Calculations on an O atom (bonded to 2 In and 1 Ga at 1.82 to 2.18 Å) (the higher in coupling of 2 such) in amorphous phase of InGaZnO$_4$ (270 K/ps quench) (undefected host, quenched structure no. 3) with HSE06 on r2SCAN geometries (remark: such values missed their lab check; a learned potential made the glass) yield a ¹⁷O QCC (C_Q) of 5.57 MHz.
With r²SCAN, we obtain for an O atom (of a hydroxyl; neighbours In at 2.17 Å (which has 5 O), In at 2.30 Å (6 O), In at 2.52 Å (6 O); H at 0.992 Å; 0.99 Å from the defect) at interstitial H (charge -1; as a hydroxyl; nearest metals In at 2.6 Å, Ga at 2.7 Å, In at 2.8 Å, In at 2.9 Å and In at 2.9 Å) in amorphous In-Ga-Zn oxide (In:Ga:Zn = 2:2:1) (remark: such values missed their lab check; a learned potential made the glass; the structure isn't a minimum in HSE06; metals trap two of the electrons, and in HSE06 such forms are almost never as stable as charge +1; includes a lasting rearrangement of the glass) a ¹⁷O QCC (C_Q) of -4.18 MHz and a quadrupole asymmetry parameter η of 0.83.
Calculations on an O atom (bonded to 1 In, 1 Ga and 2 Zn; 2.94 Å from the defect) at an O vacancy holding one H (charge -1; as H on metal; the missing O was bonded to 1 In, 2 Ga and 1 Zn; nearest metals Ga at 1.7 Å, Ga at 1.7 Å, Zn at 1.9 Å, In at 2.6 Å and Ga at 3.2 Å) in In-Ga-Zn oxide (amorphous, 1:3:6 metal atomic ratio) with LAK on r2SCAN geometries (remark: such values missed their lab check; a learned potential made the glass; metals trap two of the electrons, and in HSE06 such forms are almost never as stable as charge +1; the sign means little, as η is near 1) yield a ¹⁷O QCC (C_Q) of 1.20 MHz.
With HSE06 on r2SCAN geometries, we obtain for an O atom (bonded to 2 In and 1 Ga; 3.27 Å from the defect) at interstitial H (charge -1; as a hydroxyl; nearest metals Zn at 2.4 Å, Zn at 2.6 Å, Ga at 2.7 Å, In at 2.8 Å and In at 2.8 Å) in In-Ga-Zn oxide (amorphous, 4:2:3 metal atomic ratio) (remark: such values missed their lab check; a learned potential made the glass; metals trap two of the electrons, and in HSE06 such forms are almost never as stable as charge +1) a ¹⁷O QCC (C_Q) of 5.29 MHz.
Calculations on an O atom (bonded to 4 In; 2.85 Å from the defect) at an O vacancy holding one H (charge -1; as H on metal; the missing O was bonded to 4 In; nearest metals In at 2.2 Å, In at 2.2 Å, In at 2.2 Å, In at 2.3 Å and In at 3.6 Å) in In-Ga-Zn oxide (amorphous, 10:1:1 metal atomic ratio) with LAK on r2SCAN geometries (remark: such values missed their lab check; a learned potential made the glass; it may ionize in a larger cell; metals trap two of the electrons, and in HSE06 such forms are almost never as stable as charge +1) yield a ¹⁷O QCC (C_Q) of 2.33 MHz.
With HSE06 on r2SCAN geometries, we obtain for an O atom (bonded to 3 Ga at 1.86 to 1.95 Å) in amorphous Ga2O3 (defect-free, quenched sample 3) (remark: such values missed their lab check; a learned potential made the glass) a ¹⁷O QCC (C_Q) of 5.08 MHz.
With r²SCAN, we obtain for an O atom (bonded to 2 In, 1 Ga and 1 Zn; to 1 In, 1 Ga and 1 Zn without the defect; 2.68 Å from the defect) at an O vacancy holding two H (charge 0; as two H on metals; the missing O was bonded to 3 In; nearest metals In at 2.1 Å, In at 2.1 Å, In at 2.1 Å, Ga at 3.2 Å and Zn at 3.7 Å) in In-Ga-Zn oxide (amorphous, 1:2:1 metal atomic ratio) (remark: such values missed their lab check; a learned potential made the glass) a ¹⁷O QCC (C_Q) of -1.37 MHz and a quadrupole asymmetry parameter η of 0.87.
Calculations on an O atom (bonded to 1 In and 2 Ga; 3.51 Å from the defect) at an O vacancy (charge +2; the missing O was bonded to 3 Ga; nearest metals Ga at 1.7 Å, Ga at 2.1 Å, Ga at 2.2 Å, Ga at 2.4 Å and Ga at 3.2 Å) in indium gallium oxide (amorphous, 1 In per 5 Ga) with LAK on r2SCAN geometries (remark: such values missed their lab check; a learned potential made the glass) yield a ¹⁷O QCC (C_Q) of 5.01 MHz.
Calculations on an O atom (neighbours In at 2.10 Å (which has 5 O), In at 2.17 Å (5 O), In at 2.27 Å (5 O), In at 2.39 Å (6 O); 2.72 Å from the defect) at an O vacancy (charge 0; the missing O was bonded to 4 In; nearest metals In at 2.0 Å, In at 2.0 Å, In at 2.4 Å, In at 2.7 Å and In at 4.0 Å) in non-crystalline In$_2$O$_3$ with r²SCAN (remark: such values missed their lab check; a learned potential made the glass; it may ionize in a larger cell) yield a ¹⁷O QCC (C_Q) of 3.16 MHz and a quadrupole asymmetry parameter η of 0.40.
With HSE06 on r2SCAN geometries, we obtain for an O atom (bonded to 2 In and 2 Zn; 2.86 Å from the defect) at interstitial H (charge +1; as a hydroxyl; nearest metals In at 2.5 Å, Ga at 2.7 Å, In at 2.7 Å, In at 2.9 Å and Ga at 2.9 Å) in In-Ga-Zn oxide (amorphous, 2:1:2 metal atomic ratio) (remark: such values missed their lab check; a learned potential made the glass) a ¹⁷O QCC (C_Q) of -2.93 MHz.
With HSE06 on r2SCAN geometries, we obtain for an O atom (bonded to 2 In and 2 Zn; 2.88 Å from the defect) at an O vacancy holding one H (charge -1; as H on metal; the missing O was bonded to 1 Ga and 2 Zn; nearest metals In at 1.6 Å, In at 1.8 Å, Zn at 1.9 Å, Zn at 3.5 Å and In at 3.6 Å) in amorphous In-Ga-Zn oxide (In:Ga:Zn = 5:1:3) (remark: such values missed their lab check; a learned potential made the glass; it may ionize in a larger cell; metals trap two of the electrons, and in HSE06 such forms are almost never as stable as charge +1) a ¹⁷O QCC (C_Q) of 1.97 MHz.
Calculations on an O atom (bonded to 1 In and 3 Zn; 3.59 Å from the defect) at an O vacancy (charge 0; the missing O was bonded to 1 In and 3 Zn; nearest metals Zn at 1.7 Å, Zn at 1.9 Å, In at 2.2 Å, Zn at 2.4 Å and Zn at 3.1 Å) in indium zinc oxide (amorphous, 1 In per 3 Zn) with HSE06 on r2SCAN geometries (remark: such values missed their lab check; a learned potential made the glass; it may ionize in a larger cell) yield a ¹⁷O QCC (C_Q) of 2.40 MHz.
Calculations on an O atom (bonded to 2 Ga and 1 Zn; 2.83 Å from the defect) at an O vacancy holding two H (charge +2; as one H on metal and a hydroxyl; the missing O was bonded to 3 Ga; nearest metals Ga at 1.8 Å, Ga at 2.4 Å, Ga at 2.8 Å, Ga at 2.9 Å and Ga at 3.1 Å) in In-Ga-Zn oxide (amorphous, 1:4:1 metal atomic ratio) with HSE06 on r2SCAN geometries (remark: such values missed their lab check; a learned potential made the glass) yield a ¹⁷O QCC (C_Q) of 5.19 MHz.
With r²SCAN, we obtain for an O atom (bonded to 5 In at 2.18 to 2.41 Å) in indium zinc oxide (amorphous, 5 In per 1 Zn) (undefected host, quenched structure no. 1) (remark: such values missed their lab check; a learned potential made the glass) a ¹⁷O QCC (C_Q) of 2.29 MHz and a quadrupole asymmetry parameter η of 0.28.
Calculations on an O atom (neighbours Zn at 1.87 Å (which has 4 O), Zn at 2.07 Å (4 O), In at 2.10 Å (5 O), Zn at 2.44 Å (5 O); 3.99 Å from the defect) at an O vacancy (charge 0; the missing O was bonded to 1 Ga and 2 Zn; nearest metals Ga at 1.5 Å, Zn at 1.7 Å, Zn at 1.7 Å, Zn at 3.4 Å and Zn at 3.4 Å) in In-Ga-Zn oxide (amorphous, 1:1:4 metal atomic ratio) with LAK on r2SCAN geometries (remark: such values missed their lab check; a learned potential made the glass) yield a ¹⁷O QCC (C_Q) of 2.67 MHz and a quadrupole asymmetry parameter η of 0.56.
With LAK on r2SCAN geometries, we obtain for an O atom (neighbours Ga at 1.96 Å (which has 5 O), In at 2.19 Å (6 O), In at 2.19 Å (5 O), In at 2.32 Å (7 O); 3.99 Å from the defect) at an O vacancy holding one H (charge -1; as H on metal; the missing O was bonded to 3 In and 1 Zn; nearest metals Ga at 1.7 Å, In at 1.7 Å, In at 2.5 Å, In at 2.9 Å and Zn at 3.2 Å) in In-Ga-Zn oxide (amorphous, 4:1:1 metal atomic ratio) (remark: such values missed their lab check; a learned potential made the glass; metals trap two of the electrons, and in HSE06 such forms are almost never as stable as charge +1; the sign means little, as η is near 1) a ¹⁷O QCC (C_Q) of -2.32 MHz and a quadrupole asymmetry parameter η of 0.77.